First-principles data

- rhombohedral barium metatitanate, Pd_Ba defect: DD-RSH-CAM (remark: less sure for a partly filled d or f shell) ε(+2/+1) − Ev 1.27 eV, Ec − ε(+2/+1) 3.92 eV, ε(+1/0) − Ev 1.68 eV, Ec − ε(+1/0) 3.51 eV, ε(0/-1) − Ev 3.04 eV, Ec − ε(0/-1) 2.15 eV